crystal  space group  functional  remark  γ_surf [J/m2]
(110)-oriented cubic LiScNbAl surface  F-43m, #216  r2SCAN  -  1.54
(0001)-oriented rhombohedral AuNb2S4 surface  R-3m, #166  r2SCAN+rVV10  -  0.24
(112)-oriented tetragonal BaLa2Fe2O7 surface  P42/mnm, #136  r2SCAN+U  -  1.22
(110)-oriented orthorhombic Mg2PdO4 surface  Imma, #74  r2SCAN+rVV10  -  1.70
(100)-oriented orthorhombic Ca3Lu2Ge5 surface  Pnma, #62  r2SCAN  -  1.05
(0001)-oriented trigonal Ba2MnPt2 surface  P-3m1, #164  r2SCAN+rVV10  -  0.31
(11-22)-oriented trigonal Pt2B surface  P-3m1, #164  r2SCAN+rVV10  -  1.69
(101)-oriented tetragonal ScAlSF4 surface  P4/mmm, #123  r2SCAN  may be polar  1.86